First-principles data

P at the Σ27 (115)[1-10] symmetric tilt grain boundary in fcc Cu (substituting for Cu 1.0 Å from the boundary plane, one solute atom per 1.00 nm²) was studied in r2SCAN (remark: this method missed its lab check), where its E_seg relative to a substitutional site in bulk Cu (negative if bound) equals -0.24 eV.